First-principles data

Within HSE06, substitutional Mo on the In site in amorphous InGaZnO4 (avg. over sites) (remark: this method failed its lab check; a learned potential made the glass; only 1 of 6 sites gave a value) is found to have a transition level above valence band (0/-1) of 3.64 eV and a transition level below conduction band (0/-1) of -0.86 eV.
Within HSE06, a Te vacancy in rock-salt lead monotelluride (remark: further charges may be stable) is found to have a transition level above valence band (+2/0) of 0.77 eV and a transition level below conduction band (+2/0) of 0.38 eV.
Within HSE06, substitutional Sn on the Sb site in rhombohedral SbAsTeSe2 (R3m) is found to have a transition level above valence band (+1/-1) of 0.16 eV and a transition level below conduction band (+1/-1) of 0.33 eV.
Substitutional O on the Sb site in trigonal HoLi3Sb2 (P-3m1) was studied in HSE06 (remark: 4f levels left out), where its transition level above valence band (+1/0) equals 0.08 eV and its transition level below conduction band (+1/0) equals 0.06 eV.
A Zr vacancy in wurtsalt ZrZnN2 was studied in r2SCAN with HSE06 band edges (remark: further charges may be stable), where its transition level above valence band (+4/+2) equals 0.45 eV and its transition level below conduction band (+4/+2) equals 2.76 eV.
Within HSE06, a H interstitial defect in orthorhombic ZrGeTe4 (Cmc21) is found to have a transition level above valence band (+1/-1) of 0.21 eV and a transition level below conduction band (+1/-1) of 0.53 eV.
Interstitial H in Ir2S3 (Pbcn) was studied in HSE06, where its transition level above valence band (+1/0) equals 1.17 eV and its transition level below conduction band (+1/0) equals 0.60 eV.
Interstitial H in 3R-WS2 (R3m) was studied in HSE06, where its transition level above valence band (+1/0) equals 1.21 eV, its transition level below conduction band (+1/0) equals 0.40 eV, its transition level above valence band (0/-1) equals 1.36 eV and its transition level below conduction band (0/-1) equals 0.25 eV.
Within HSE06, substitutional N on the P site in rhombohedral boron subphosphide (R-3m) is found to have a transition level above valence band (0/-1) of 2.19 eV, a transition level below conduction band (0/-1) of 1.03 eV, a transition level above valence band (-1/-2) of 3.08 eV and a transition level below conduction band (-1/-2) of 0.13 eV.
Within PBE0, Al vacancy in rhombohedral LaAlO3 (R-3c) (remark: the host may rearrange around v_Al(+1)) is found to have a transition level above valence band (+1/0) of 1.09 eV.
Substitutional N on the As site in monoclinic IrRhTi2As2 (Pm) (Wyckoff site 1b, x = 0.12, y = 0.5, z = 0.88) was studied in DD-RSH-CAM, where its transition level above valence band (0/-1) equals 0.37 eV.
Within r2SCAN with HSE06 band edges, Ti on Nb's site in Ba2InNbO6 (Fm-3m) (remark: further charges may be stable) is found to have a transition level above valence band (+1/0) of 0.90 eV.
Within DD-RSH-CAM, substitutional Sn on the Bi site in rhombohedral MgBi2Se4 (R-3m) (remark: further charges may be stable) is found to have a transition level above valence band (+1/-1) of 0.49 eV and a transition level below conduction band (+1/-1) of 0.72 eV.
Within HSE06, O on Cl's site in NdOCl (P4/nmm) (remark: 4f levels left out) is found to have a transition level above valence band (+1/0) of 2.06 eV, a transition level below conduction band (+1/0) of 4.01 eV, a transition level above valence band (0/-1) of 2.39 eV and a transition level below conduction band (0/-1) of 3.67 eV.
Within r2SCAN with HSE06 band edges, a W-on-Ca antisite in monoclinic tricalcium tungstate (P21/c) (site 2a: 0 0 0) is found to have a transition level above valence band (+1/0) of 4.27 eV, a transition level below conduction band (+1/0) of 0.41 eV, a transition level above valence band (0/-1) of 4.39 eV, a transition level below conduction band (0/-1) of 0.29 eV, a transition level above valence band (-1/-2) of 4.58 eV and a transition level below conduction band (-1/-2) of 0.10 eV.
Interstitial In in CuInTe2 (I-42d) was studied in r2SCAN+rVV10 with HSE06 band edges, where its transition level above valence band (+3/+1) equals 0.20 eV, its transition level below conduction band (+3/+1) equals 0.82 eV, its transition level above valence band (+1/0) equals 1.01 eV and its transition level below conduction band (+1/0) equals 0.01 eV.
Within HSE06, a Bi vacancy in tetragonal Bi3Ca5F (I4/mcm) (site multiplicity 8, Wyckoff letter h, frac. coords 0.34 0.84 0) (remark: further charges may be stable) is found to have a transition level above valence band (+2/+1) of 0.03 eV, a transition level below conduction band (+2/+1) of 0.40 eV, a transition level above valence band (+1/0) of 0.42 eV and a transition level below conduction band (+1/0) of 0.00 eV.
Within HSE06, a H interstitial defect in orthorhombic ScCuBaTe2Se (Cmcm) is found to have a transition level above valence band (+1/-1) of 0.66 eV and a transition level below conduction band (+1/-1) of 0.36 eV.
Interstitial H in amorphous WO3 (mean over sites) was studied in r2SCAN (remark: the same calculation in HSE06 failed its lab check; a learned potential made the glass), where its transition level above valence band (+1/0) equals 2.61 eV, its transition level above valence band (0/-1) equals 2.69 eV and its transition level above valence band (+1/-1) equals 2.65 eV.
A Te vacancy in orthorhombic CuYBaTe3 (Cmcm) (on the 8f position with (x, y, z) = (0, 0.36, 0.56)) was studied in DD-RSH-CAM (remark: further charges may be stable), where its transition level above valence band (+2/0) equals 0.98 eV and its transition level below conduction band (+2/0) equals 0.38 eV.
Within HSE06, substitutional Cr on the Zn site in hexagonal Zn2CuCa2P3 (P63/mmc) (remark: further charges may be stable) is found to have a transition level above valence band (0/-1) of 0.01 eV and a transition level below conduction band (0/-1) of 0.87 eV.
Within DD-RSH-CAM, C on N's site in Mg8B5N10I (Imma) (site 16j at 0.14 0.12 0.1) is found to have a transition level above valence band (+1/0) of 1.51 eV and a transition level below conduction band (+1/0) of 3.86 eV.
A Se-on-Sn antisite in orthorhombic stannous selenide (Pnma) was studied in DD-RSH-CAM (remark: further charges may be stable), where its transition level above valence band (0/-2) equals 0.65 eV and its transition level below conduction band (0/-2) equals 0.32 eV.
Within r2SCAN with HSE06 band edges, the W self-interstitial in rhombohedral WLa6O12 (R-3) (remark: further charges may be stable) is found to have a transition level above valence band (+3/+2) of 3.31 eV, a transition level below conduction band (+3/+2) of 1.26 eV, a transition level above valence band (+2/+1) of 3.42 eV, a transition level below conduction band (+2/+1) of 1.15 eV, a transition level above valence band (+1/0) of 4.04 eV and a transition level below conduction band (+1/0) of 0.53 eV.